Calculated properties

crystal, space group, system, functional, length of the most stretched Si–C bond at 10% biaxial strain [Å], length of the most stretched Si–C bond at 12% biaxial strain [Å], length of the most stretched Si–C bond at 14% biaxial strain [Å], length of the most stretched Si–C bond at 16% biaxial strain [Å], length of the most stretched Si–C bond at 18% biaxial strain [Å], length of the most stretched Si–C bond at 20% biaxial strain [Å]
SiC, "P6₃mc, no. 186", "4H polytype, (0001) biaxial tension, equal in-plane strains, zero stress normal to the plane", r²SCAN, 2.044, 2.077, 2.111, 2.145, 2.180, 2.215